Simulation summary

According to DFT (r2SCAN), MgZnTe2 (Pmc21) (-1.2% biaxial strain in the (100) plane) has a static dielectric constant of 8.7.
According to DFT (r2SCAN), YAlO3 (Pnma) (at 3 GPa) has a static dielectric constant of 16.2. Experimentally, YAlO3 (Pnma) at ambient pressure has a static permittivity of 16 (300 K, at 10 GHz).
At the DFT (r2SCAN) level, PbTiO3 (P21/m) (-3% biaxial strain in the (100) plane) shows a static dielectric constant of 24.4. When unstrained PbTiO3 (tetragonal perovskite, P4mm) is measured, the static permittivity is 200 (298 K).
At the DFT-PBEsol level, NaInTe2 (P-3m1) (remark: doubtful) shows a static dielectric constant of 21.0.
At the DFT (r2SCAN) level, orthorhombic CdHOF (Pmn21, orthorhombic) shows a static dielectric constant of 7.6.
At the DFT-PBEsol level, rhombohedral Y3Lu3WO12 (R3, rhombohedral) shows a static dielectric constant of 23.7.
At the DFT-PBEsol level, trigonal KTlO2 (P-3m1, trigonal) (remark: doubtful) shows a static dielectric constant of 13.6.
At the DFT (r2SCAN) level, monoclinic Mg2ZnCdSe4 (Cm, monoclinic) (under biaxial strain of +3% in the (010) plane, other dimensions fixed) shows a static dielectric constant of 8.9.